{"compound": "PdPt2NiGe2", "space_group": "P3m1", "system": "at 4.5 GPa", "method": "DFT (PBEsol)", "mean atomic volume [Å³/atom]": 14.3}
{"compound": "As2TeSeBr2", "space_group": "Pm", "method": "HSE06+D3", "calculated energy gap [eV]": 1.27}
{"compound": "NbSe2", "space_group": "Pa-3", "expt.": "NbSe2 (2H, P63/mmc): density = 6.3 g/cm³", "method": "r²SCAN+D3(BJ)", "calculated density [g/cc]": 6.470, "mean nearest-neighbor separation [Å]": 2.610, "a [Å]": 6.362, "minimum Nb–neighbor distance d_min [Å]": 2.610}
{"compound": "CuAsN2", "space_group": "I-42d, #122", "method": "r2SCAN meta-GGA", "calculated density [g/cc]": 6.201, "mean nearest-neighbor separation [Å]": 1.883, "a [Å]": 4.604, "cell parameter along the c axis [Å]": 8.413, "mean As-site bond distance (CN = 4) [Å]": 1.820}
{"compound": "BiGaBa6Sb", "space_group": "P-6, #174", "method": "r2SCAN meta-GGA", "calculated energy gap [eV]": 0.00}
{"compound": "Al2Ga3As5", "space_group": "I-4m2, #119", "system": "+2% biaxial strain in the (001) plane", "method": "GFN1-xTB (tight binding)", "elastic strain energy [meV per atom]": 4.230, "half-trace of the in-plane stress tensor (compression negative) [GPa]": 1.421}
{"compound": "Sn6Ba", "space_group": "Cmcm, #63", "method": "HSE06 hybrid DFT", "mean atomic volume [Å³/atom]": 34.1}
{"compound": "Ba3SrNi2P2O12", "space_group": "P-4m2", "method": "r2SCAN meta-GGA", "formation enthalpy [eV/atom]": -2.24}